We ran DFT-r2SCAN on LiPd6In8 (space group Pm-3m) and found that its incompressibility is 110 GPa.

When tetragonal TiZnAl2 (space group P4/mmm) is calculated with DFT-r2SCAN, the electron-phonon resistivity at 300 K is 6.7 micro-ohm cm.

We ran DFT-r2SCAN on tetragonal Li3Sc5O8 (001) (space group P-4m2) and found that its γ_surf is 1.11 J m⁻².

When rhombohedral LiMg8Au6 (space group R-3) is calculated with r2SCAN, with independent particles, the imaginary refractive index k of the film at 193 nm is 1.31, the film RI at 193 nm is 0.77 and the film thickness required to reach an optical density of 3 at 193 nm is 88 nm.